Computed values

rhombohedral Ba₄SSe₃ (space group R3̄m) was studied in r2SCAN, where its mean electron effective mass equals 0.43 m_e.
A (010) slab of CrIrNi (ca. 8 Å thick, in the ordered crystal's own setting, outermost Cr sites occupied by W) was studied in PBEsol, where its mean distance to the nearest neighbour equals 2.517 Å, its height between the outermost atoms equals 6.310 Å and its distance from a replaced site to the nearest atom of the rest of the film equals 2.554 Å.
A Ge_Ga center in rhombohedral GaAl₂BAs₄ (space group R3m) (1-in-4 replacement) was studied in mBEEF (remark: doubtful), where its substitution energy equals 1.56 eV.
A Sc_Ga⁰ center (site 1 of 2) in monoclinic ScInGaN₃ (space group Cm) (relative to the pure elements, supercell of 36 atoms) was studied in PBEsol, where its formation energy equals -2.59 eV.